Formula  System  Method  Remark  Result
m-HfO2  C_{O} defect, 3-fold Hf-coordinated O site, mean distance 2.08 Å, total magnetic moment 0 μB for q = +4 and 1 μB for q = +3, metastable configuration for q = +3  r2SCAN meta-GGA  it has rearranged away from the named sites; such barriers missed their lab check, and real ones can be far lower  classical electron capture barrier at charge +4 from the configuration coordinate diagram 0.88 eV; Marcus barrier height for electron trapping at the defect with charge +4 0.32 eV
InGaZnO4 with an amorphous structure  O atom (bonded to 2 Ga and 1 Zn; 2.71 Å from the defect) at an O vacancy (charge 0; the missing O was bonded to 1 Ga and 3 Zn; nearest metals Ga at 1.5 Å, Zn at 1.5 Å, Zn at 2.6 Å, Zn at 2.7 Å and Ga at 3.6 Å)  LAK on r2SCAN geometries  such values missed their lab check; a learned potential made the glass  ¹⁷O QCC (C_Q) 5.40 MHz
aqueous conversion of [Co(SO3)(H2O)5] (octahedral, quartet, ligand bound by 1 O) to [Co(SO3)(H2O)4] (octahedral, quartet, ligand bound by 2 O)  balanced by liquid water; ligand, in any protonation state: sulfite  PBE0-D3(BJ)/SMD//B3LYP-D4 with no outer waters  not checked against measurements  standard ΔG at 25 °C 3.9 kJ mol⁻¹
zincblende BAs  Hf_{B} defect, q = +1, Hf relaxed off-site, no electron–phonon scattering, defect density 1e20 cm⁻³  HSE06 (partly with r2SCAN force constants) + T-matrix and Boltzmann transport  the same calculation in r2SCAN missed its lab check on dopants that give free carriers; from a small supercell, whose images affect the defect strongly  lattice thermal conductivity κL at 200 K 111 W/(m K); lattice thermal conductivity κL at 400 K 74.2 W/(m K); lattice thermal conductivity κL at 600 K 61.6 W/(m K)
pair of neutral Fe and Pt atoms in vacuum  state: lowest found, energy reference: free atoms  scalar-relativistic PBE0  not checked against measurements  interatomic potential energy U(r) at r = 0.3 Å 11046.7 eV; interatomic potential energy U(r) at r = 0.35 Å 7299.9 eV; interatomic potential energy U(r) at r = 0.4 Å 4940.9 eV; interatomic potential energy U(r) at r = 0.45 Å 3460.2 eV; interatomic potential energy U(r) at r = 0.5 Å 2490.7 eV; interatomic potential energy U(r) at r = 0.6 Å 1341.4 eV
non-crystalline SiO2 with 4.1 surface OH groups per square nanometer  reaction [C4H9O3P]H* + Ru(EtCp)2 → [C4H9O3P]Ru(EtCp)* + EtCpH (Ru(EtCp)2 = bis(ethylcyclopentadienyl)ruthenium) at a full inhibitor layer of butylphosphonic acid (bound by BuPO3H2 + OH* → PC4H10O3* + H2O; 3.4 per nm²), 1.45 nm² periodic slab, gas held at 10 Pa  transition-state theory on r2SCAN+rVV10  not checked against measurements; an upper limit; from a constrained structure, not a true saddle; one patch of a glass that a learned potential made; the slab has a lower form; with estimated vibrations  Arrhenius Ea of the reaction from the adsorbed state at 250 °C 2.90 eV; log10 of the prefactor of the reaction from the adsorbed state in s⁻¹ at 250 °C 11.1; base-10 logarithm of the unimolecular rate constant from the adsorbed state in s⁻¹ at 250 °C -16.9; log10(k_rev/s⁻¹) at 250 °C 1.2; log10 of the reaction probability per surface collision at 250 °C -28.8
gas-phase dissociation IrCp(PF3) → Ir(PF3) + Cp  -  ωB97M-V//ωB97X-D3(BJ)  not checked against measurements; a ground state's spin is unsure  0 K bond dissociation energy 3.25 eV
gas-phase Ta(O)H fragmenting into TaO and atomic hydrogen  -  ωB97M-V//ωB97X-D3(BJ)  not checked against measurements; a ground state's spin is unsure  0 K bond dissociation energy 2.45 eV
gas-phase electron-impact dissociative ionization CHF2 + e⁻ → H⁺ + CF2 + 2e⁻  -  r2SCAN-D4//ωB97X-D3(BJ)  not checked against measurements  0 K thermochemical limit for the reaction 16.57 eV
pair of neutral Na and Si atoms in vacuum  energy: CM frame, scattering: classical, potential: repulsive part, state: lowest found  scalar-relativistic CCSD(T)  not checked against measurements  transport cross section at 100 eV 2.35 Å²; transport cross section at 300 eV 1.33 Å²; transport cross section at 1000 eV 0.560 Å²; transport cross section at 3000 eV 0.222 Å²
fluorosilicate glass (SiOF) with 7% F (modelled as Si36F8O68)  reaction Si-F + HBr → Si-Br + HF of one molecule with one Si-F bond, at one 1.58 Å bond picked for a low product, with the attacked Si bonded to 1 F and 3 O, and the leaving F to 1 Si, with the molecule beside it, before it reacts  r2SCAN+rVV10  the glass is a bond-switching model  Si–F distance (attacked atom to leaving atom) 1.58 angstrom; d(Si–Br) between the attacked atom and the Br from the molecule 5.00 angstrom; distance between the Br of the molecule and the transferred H 1.43 angstrom; distance of the transferred hydrogen atom from the leaving fluorine atom 2.14 angstrom
fluorinated monoclinic ZrO2(-111), with 18.0 F per nm²  ligand transfer F* + TiCl4 → Cl* + TiFCl3, which hands Cl to a top Zr atom (originally bonded to 5 F and 3 O), 1.33 nm² cell  ωB97M-V//r2SCAN+rVV10  r2SCAN+rVV10 missed its lab check on barriers; a higher saddle may lie on the way; a lower path may exist; other bonds change too; the product has a lower form; the starting site has a lower form; the surface is metastable, as it has a lower form  Ea,overall (largest rise from any state to a later one, incl. desorption) 2.05 eV
Si:As (Fd-3m, [As] = 7.7×10²⁰ cm⁻³, 1.56% of Si sites)  non-SOC calculation, ordered array of neutral impurities, host at its undoped r2SCAN lattice constants  r2SCAN meta-GGA  the same calculation in HSE06 missed its lab check  computed ΔEg (undoped host, same electron density, jellium background) -0.008 eV; m*e,opt of the undoped host at matched carrier density with jellium compensation 0.361 mₑ; Drude plasma frequency of the pristine host with the same electron concentration and a uniform compensating background 1.72 eV
bare TiN(100)  MoCl5 adsorbed on a full inhibitor layer of 3-hexyne (bound by hexyne → C6H9* + ½ H2; 2.8 per nm²), 1.78 nm² cell  optB88-vdW//r2SCAN+rVV10  not checked against measurements  molecular adsorption energy (negative if bound) -2.30 eV
SiCl3F adsorbed on Si-terminated IrSi(011) (axes b < a < c)  -  detailed balance with unit sticking on r2SCAN+rVV10//rev-vdW-DF2  the same calculation in rev-vdW-DF2 missed its lab check on binding energies  log10 k_des(200 °C) in s⁻¹ 11.3; log10 k_des(300 °C) in s⁻¹ 12.0; log10 k_des(400 °C) in s⁻¹ 12.5
gas-phase dissociative electron attachment e⁻ + Mg(NH2)(OtBu) → Mg(OtBu) + NH2⁻  -  PBE0-D3(BJ)//ωB97X-D3(BJ)  not checked against measurements  0 K thermochemical limit for the reaction 2.79 eV